First-principles data

monoclinic HfO2 (space group P21/c), F on O's site next to In on Hf's site, charge +1, spin 1/2, on the O site with 3 Hf at a mean 2.08 Å, about C1 symmetry, nucleus: Hf with 7 O at 2.04 to 2.20 Å, 2.14 Å from the atom with the most spin; HSE06 (remark: the isotropic part lacks core polarization); isotropic hyperfine coupling constant of ¹⁷⁷Hf -18.6 MHz; axial part (A∥ − A$_{iso}$)/2 of the ¹⁷⁷Hf hyperfine tensor -0.75 MHz